compound, symmetry, system, theory, remark, result
rutile germanium oxide, "P4₂/mnm, #136", boron-for-oxygen substitution (BO), r2SCAN with HSE06 band edges, an unsure finite-size correction; the host's gap may be too narrow; the carriers probably lie mostly on the host's atoms, (+3/+5) transition level above the valence band 1.65 eV; (+3/+5) transition level below the conduction band 2.10 eV
monoclinic HfO2, P21/c, "Ba on Hf's site next to S on O's site, in its lowest form at each charge", r²SCAN, not checked against measurements, "algebraically smallest eigenvalue of Pij, the elastic dipole tensor, in the 0 charge state (positive if the crystal expands) 15.2 eV; intermediate eigenvalue of the elastic dipole tensor in charge state 0 (positive for lattice expansion) 31.4 eV; maximum eigenvalue of the elastic dipole tensor Pij for q = 0 (positive = expansive) 41.7 eV"
hafnium orthosilicate, "I4₁/amd, #141", "fluorine–fluorine defect pair (FO–FO), charge +1, spin 1/2, about C2 symmetry, nucleus: Si with 2 O at 1.63 Å and 2 F at 1.79 Å, with the most spin", PBEsol on HSE06 geometries, this charge is never the stable one; the isotropic part lacks core polarization, ²⁹Si isotropic hyperfine coupling constant -1302 MHz; anisotropic ²⁹Si hyperfine constant b (A∥ = a + 2b) -47.6 MHz
α-cristobalite SiO2(101) with 4.9 single silanols per nm², -, "reaction O-Y(C5H5)2* + H2O → O-Y(C5H5)(OH)* + CpH (co-reactant's ligand exchange; following O-H* + YCp3 → O-Y(C5H5)2* + CpH; the grafted Y is bonded to one O and one OH of the surface), 1.63 nm² cell", transition-state theory on HSE06-D3(BJ)//r2SCAN+rVV10 with a ωB97M-V cluster correction, r2SCAN+rVV10 missed its lab check on barriers; the products lie above the transition state, decadic logarithm of the rate of passage over the barrier (s⁻¹ per empty site) starting from gas at 1 Torr and 300 °C 0.3; decadic logarithm of the rate of passage over the barrier (s⁻¹ per empty site) starting from gas at 1 Torr and 400 °C 0.6; log10(k/s⁻¹) from the adsorbed state at 100 °C -3.8; log10(k/s⁻¹) from the adsorbed state at 200 °C -0.6; log10(k/s⁻¹) from the adsorbed state at 300 °C 1.5; log10(k/s⁻¹) from the adsorbed state at 400 °C 2.9
Ru₂Al₃, "I4/mmm, #139", "lithium-for-aluminum substitution (LiAl), the lowest of the inequivalent sites, rich limits set by the pure elements or spontaneous vacancies, ignoring other compounds", r²SCAN, not checked against measurements, "defect formation energy of dissolved Li, Ru-rich chemical potentials, bulk Li reference 0.38 eV; defect formation energy of dissolved Li, Al-rich chemical potentials, bulk Li reference 1.65 eV"
bare β-Si3N4(0001), -, "C atom (bonded to H and 2 C, and to Si of the surface) of intact adsorbed Ru(EtCp)2, coverage 0.67 per nm²", r2SCAN ΔSCF on r2SCAN+rVV10 geometries, "not checked against measurements; the surface is metastable, as it has a lower form; partly dissociated, with a bond stretched by over 18%", "core-level C 1s binding-energy shift (relative to C bonded to H, 2 C and Ru in gaseous Ru(EtCp)2, 1.43, 1.43 and 2.18 Å from its heavy neighbours) -0.24 eV; initial-state part of the C 1s shift (relative to C bonded to H, 2 C and Ru in gaseous Ru(EtCp)2, 1.43, 1.43 and 2.18 Å from its heavy neighbours) 0.79 eV; final-state (screening) part of the C 1s shift (relative to C bonded to H, 2 C and Ru in gaseous Ru(EtCp)2, 1.43, 1.43 and 2.18 Å from its heavy neighbours) -1.03 eV"
the reaction RuH2(PF3)4* + H* → RuH(PF3)4* + H2* on Al-terminated RuAl(100) precovered with 13.6 H per nm², -, 1.61 nm² cell, rev-vdW-DF2, this method missed its lab check on clean surfaces' barriers; an adsorbed state may be short-lived; it may split as it lands, transition-state energy relative to the separately adsorbed reactants 0.29 eV
"the aqueous conversion of [ScBr(H2O)5]²⁺ (octahedral, singlet) to [ScBr(H2O)7]²⁺ (square antiprismatic, singlet)", -, balanced by liquid water, LC-ωPBE-D3(BJ)/SMD//B3LYP-D4 with no outer waters, not checked against measurements, standard Gibbs free energy change at 25 °C 26.5 kJ/mol
Ru(0001) (clean), -, "band of the umbrella of CH3 bonded to N (mixed with the antisymmetric deformation of CH3 bonded to N; 2 modes per cell) at the reacting site before the step NMe2* → MeN=CH2* + H* (earlier: NMe2 is adsorbed alone), 1.0 nm² cell", r2SCAN+rVV10, such values missed their lab check in r2SCAN+rVV10, harmonic vibrational frequency of the band's lowest mode 1423 cm⁻¹; position of the band's highest-lying mode in the harmonic approximation 1449 cm⁻¹
zirconium monocarbide, "Fm3̄m, #225", "vacancy-mediated migration of bismuth, on Zr's site, paired with a vacancy of Zr", optB86b-vdW on r2SCAN geometries, not checked against measurements, binding energy of the solute–vacancy pair (positive values mean binding) 3.36 eV
short-circuited ZrB₂(0001)/Pca2_1-Hf₀.₅Zr₀.₅O₂(001)/ZrB₂(0001) heterostructure with each electrode terminated by its Zr plane, -, "8 cation planes thick, ordered alloy, AlB2-type ZrB2 strained to fit the film, abrupt single-domain model, polarization counted from cubic fluorite, polarized from bottom to top, with one O moved from the film's outermost layer into the electrode at the top interface, one per 79 Å², neutral cell", r2SCAN+rVV10, this method missed its lab check; the moved atom left the layer that it was put in; the film became distorted at an interface, energy change on moving that oxygen atom into the electrode 0.15 eV
amorphous Zr2Al2O7, -, "one triplet O2 molecule, at one cell's lowest site, centred 2.56 Å from the nearest atom of the undisturbed glass, closest contact O to Al 2.24 Å", PBE0-D3(BJ) on r2SCAN+rVV10 geometries, not checked against measurements; a learned potential made the glass; the search can miss sites where the gas takes an electron or reacts, "gas insertion energy E_ins (w.r.t. the free gas, negative for binding) 1.10 eV"
a-Ga-Zn-O (cation ratio Ga:Zn = 5:1), -, H on metal at interstitial H (charge -1), LAK on r2SCAN geometries, "such values missed their lab check, which had only other elements; a learned potential made the glass; some sites include a lasting rearrangement of the glass; most sites probably have a lower form", "size of the quadrupole coupling C_Q of ²H, mean over the 13 sites where it's bonded to 1 Ga and 1 Zn 0.073 MHz"
Ir_i in amorphous Ta₂O₅, -, Fermi level at mid-gap, r²SCAN, not checked against measurements; a learned potential made the glass, thermodynamically stable charge state 3 e
"wz-CdSe (P6_3mc) with 2.78% I substitution on the Se sublattice, 4.9×10²⁰ cm⁻³", -, "periodic array of neutral dopants, at the undoped r2SCAN+rVV10 lattice, no spin-orbit coupling", TASK on r2SCAN geometries, the same calculation in HSE06 missed its lab check, "m*_opt ∥ c (undoped host, rigid bands, same n) 0.311 mₑ; m*_opt ⊥ c (undoped host, rigid bands, same n) 0.357 mₑ"
beta-gallia, "C2/m, #12", "iron–silicon defect pair (FeGa–SiGa), charge +1, spin 5/2, on the Ga site with 4 O at a mean 1.84 Å and the Ga site with 6 O at a mean 2.00 Å, about Cs symmetry, nucleus: Ga with 4 O at 1.83 to 1.87 Å, 3.34 Å from the atom with the most spin, mean of 2 alike", r2SCAN on HSE06 geometries, the isotropic part lacks core polarization; in a test radical the isotropic part was over 25% off the all-electron value, gallium-69 contact hyperfine constant 5.02 MHz; Ga-69 dipolar hyperfine constant A_dip (A∥ = A_iso + 2A_dip) 0.77 MHz